[DFT-LDA] monoclinic C₆H₁₀F₆N₂Si in P2/c: m_e* = 2.20 m_0
[DFT-LDA] 3R-copper(I) aluminate, +2% [0001] uniaxial strain, lateral dimensions fixed: m_e* = 0.68 m_0
[DFT (PBEsol)] tetragonal Li₂MnSiSe₄ in I4̄2m, +2.25% (001) biaxial strain, out-of-plane dimension fixed: m_e* = 1.55 m_0
[HSE06 hybrid DFT] monoclinic B₆As₅Sb in Pm, ε_biax = -3% in the (100) plane: m_e* = 0.30 m_0
[HISS] C6N6O3 in P21, at 2 GPa: m_e* = 1.93 m_0
[HSE06+D3(BJ)] As in R-3m: m_e* = 0.38 m_0
[DFT (PBEsol)] monoclinic Cs₂UO₂I₄ in C2/m (remark: doubtful): m_e* = 4.88 m_0
[optB88-vdW] AgGaS2 in R-3m, +2.25% shear strain between [11-20] and [1-100] (remark: doubtful): m_e* = 0.32 m_0